InBPSb in #160, uniaxially strained by -1% along [0001] by PBEsol+D3 -> calculated minimum direct band gap 0.678 eV